Crystal; Theory; Remark; Binding energy of the free neutral atom to the sheet (positive if bound) [eV]
Re adatom on free-standing monolayer 2H-WSe2; r²SCAN+rVV10; "the same atoms are lower as another defect; not checked against measurements"; 1.86